First-principles data

According to optB88-vdW//rev-vdW-DF2, surface-bound SiClF on silicon-terminated NiSi₂(111) (remark: the same calculation in rev-vdW-DF2 missed its lab check) has a formation energy referenced to gas-phase HF, SiH₄, HCl and H₂ of -2.32 eV.